r²SCAN run on ordered Ta0.5Nb0.5B2 (Immm, orthorhombic) finished: formation energy = -0.7 eV per atom
r²SCAN+rVV10 run on K2LiGeBr5 (Cmc21, orthorhombic) finished: formation energy = -1.5 eV per atom
r²SCAN run on PbEuTeO6 (P312) finished: formation energy = -1.7 eV per atom
r²SCAN run on CaInGa3 (Pmn21) finished: formation energy = -0.3 eV per atom
r²SCAN+rVV10 run on Rb3Sc3NpS8 (R-3m, rhombohedral) finished: formation energy = -2.0 eV per atom
r²SCAN run on Y5AsS4 (Immm, orthorhombic) finished: formation energy = -2.2 eV per atom
r²SCAN+rVV10 run on Cs2HgSiTe4 (I-42m, tetragonal) finished: formation energy = -0.7 eV per atom
r²SCAN run on Ba2Au4Zn3Ga (P-4m2, tetragonal) finished: formation energy = -0.6 eV per atom
r²SCAN+rVV10 run on Cs2AgBr2F2 (Cmce, orthorhombic) finished: formation energy = -1.8 eV per atom
r²SCAN run on K2PbO3 (potassium plumbate) (Cmc21, orthorhombic) finished: formation energy = -1.4 eV per atom
r²SCAN+rVV10 run on Rb2PtCl4 (P4/mmm) finished: formation energy = -1.6 eV per atom
r²SCAN run on Ca2Au3Ga2 (C2/m, monoclinic) finished: formation energy = -0.6 eV per atom